DFT results

Compound, Case, Functional, Remark, Result
gaseous MoO2Cl2(PMe3), -, PBE0-D3(BJ), -, Mo-O distance (centre to ligand) 1.680 Å; shortest Mo-Cl distance (centre to ligand) 2.302 Å; longest Mo-Cl distance (centre to ligand) 2.376 Å; Mo-P distance (centre to ligand) 2.555 Å; intrinsic atomic orbital charge on the central Mo 1.48 e; Bader charge on the central Mo 2.41 e
gas-phase reaction MoO2Br2 + HOSiH2OSiH2OH → MoO2(OSiH2OSiH2OH)Br + HBr, second reactant: a molecular model of a pair of neighbouring silanols; surface modeled: silica, ωB97X-D3(BJ), "the new group bends back onto the metal, which a surface may not allow", Mo-O distance (new bond in the first product) 1.87 Å; Mo-O Mayer bond order (new bond in the first product) 0.84; H-O distance (new bond in the first product) 0.96 Å; H-O Mayer bond order (new bond in the first product) 0.92; Hirshfeld charge on the Mo in the first product 0.92 e
gaseous MoOCl, name: chlorooxomolybdenum, ωB97X-D3(BJ), -, Mo-O distance 1.661 Å; Mo-Cl distance 2.284 Å; Cl-Mo-O angle 136 degrees
gaseous Mo(O)Me⁻, "triplet, anion of: methyloxomolybdenum", ωB97X-D3(BJ), a ground state's spin is unsure, Mo-O distance 1.688 Å; Mo-C distance 2.152 Å; C-Mo-O angle 125 degrees
gaseous MoO2Cl(NMe2), name: chloro(dimethylamido)dioxomolybdenum, ωB97X-D3(BJ), -, Mo-O distance (center to ligand) 1.675 Å; Mo-Cl distance 2.279 Å; Mo-N distance 1.895 Å; Cl-Mo-N angle 108 degrees; Cl-Mo-O angle 110 degrees; N-Mo-O angle 108 degrees
gas-phase reaction MoCl5 + B(OH)(OSiH3)2 → Mo(OB(OSiH3)2)Cl4 + HCl, second reactant: a molecular model of boron's hydroxyl; surface modeled: silica, ωB97X-D3(BJ), -, Mo-O distance (new bond in the first product) 1.77 Å; Mo-O Mayer bond order (new bond in the first product) 1.15; Hirshfeld charge on the Mo in the first product 0.74 e; H-Cl distance (new bond in the second product) 1.28 Å; H-Cl Mayer bond order (new bond in the second product) 0.99
gaseous MoO2I2⁺, "doublet, cation of: diiododioxomolybdenum", ωB97X-D3(BJ), -, Mo-O distance (center to ligand) 1.644 Å; Mo-I distance (center to ligand) 2.609 Å; I-Mo-I angle 80 degrees; smallest I-Mo-O angle 116 degrees; largest I-Mo-O angle 117 degrees; O-Mo-O angle 109 degrees
gaseous MoO2Cl2, -, PBE0-D3(BJ), -, Mo-O distance (centre to ligand) 1.660 Å; Mo-Cl distance (centre to ligand) 2.246 Å; intrinsic atomic orbital charge on the central Mo 1.57 e; Bader charge on the central Mo 2.49 e
gas-phase reaction MoOF4 + Si(NH2)3 → MoF4 + Si(O)(NH2)3, "second reactant: a molecular model of a K centre, which is a threefold Si with an unpaired electron; surface modeled: silicon nitride", ωB97X-D3(BJ), -, Mo-O distance (reacting bond in the first reactant) 1.63 Å; Mo-O Mayer bond order (reacting bond in the first reactant) 2.07; Hirshfeld charge on the Mo in the first reactant 1.13 e
gaseous MoO2Cl2(SMe2), name: dichloro(dimethyl sulfide)dioxomolybdenum, ωB97X-D3(BJ), -, Mo-O distance (center to ligand) 1.669 Å; shortest Mo-Cl distance (center to ligand) 2.280 Å; longest Mo-Cl distance (center to ligand) 2.335 Å; Mo-S distance 2.590 Å; Cl-Mo-Cl angle 90 degrees; smallest Cl-Mo-O angle 104 degrees